Computed values

According to r²SCAN+rVV10, Ga$_2$STe$_2$ (space group Imm2, no. 44) has a net spin moment of 0.00 μ_B/atom.